First-principles data

crystal	symmetry	case	theory	remark	result
tetragonal ScAu2Zn4	P4_2/mnm	-	r2SCAN	-	magnitude of CQ(Au) 313 MHz; highest zero-field quadrupole resonance frequency of the Au nuclei 165 MHz
orthorhombic MgCd2O3	Cmc2_1	-	GW (G₀W₀@r2SCAN)	-	theoretical smallest valence-to-conduction band separation at the same k-point 2.67 eV
tetragonal Cu2MgSiS4	I-42m	-	r2SCAN	signs depend on the cell's orientation	Pockels tensor component r41 (electronic part) 0.01 pm/V; Pockels tensor component r63 (electronic part) 0.01 pm/V
Sr2Pt3AuGe4	P-4m2	-	r2SCAN	-	magnitude of CQ(Au) 100 MHz; highest zero-field quadrupole resonance frequency of the Au nuclei 50.1 MHz
cubic Cs4NaCr3Br12	Im-3m	-	r2SCAN	-	spin-wave exchange stiffness D 431 meV Å²; exchange stiffness constant Aex 3.1 pJ/m
tetragonal Zn5In2Te8	I-4m2	-	r2SCAN+rVV10 and r2SCAN	-	h⁺ polaron eff. mass 0.54 m0
interface of InxAl1−xN (x = 0.1875) with AlxGa1−xN (x = 0.9375), (0001) orientation, at the in-plane lattice constant of GaN	-	-	HSE06 with spin–orbit coupling	this method failed a lab check: barrier for holes	valence band discontinuity ΔEv (positive if higher in In0.1875Al0.8125N) 0.067 eV
monoclinic HoTaO4 (holmium tantalate)	C2/c	Mg_Ho, in the growth environment that most promotes this defect	r2SCAN with HSE06 band edges	-	E_form (EF at midgap) 0.58 eV
double perovskite Ca2CrMoO6	-	-	r2SCAN+U	-	E(VB) − E(VB−1) in the spin channel of the valence-band maximum 0.69 eV
Ti2O(PO4)2	P-1	-	r2SCAN	-	vibrational free energy at 600 K -1 meV per atom
CuIrAsO6	C2/c	193Ir Mössbauer spectrum	r2SCAN	-	Mössbauer quadrupole splitting of iridium 1.18 mm/s; Vzz at the Ir nucleus 7.20 ×10²¹ V/m²; electric field gradient asymmetry η at the iridium nucleus 0.61
hexagonal Zr3Rh2PtAl3	P-62m	-	r2SCAN	-	Vzz at the Pt nucleus 20.0 ×10²¹ V/m²; electric field gradient asymmetry η at the platinum nucleus 0.00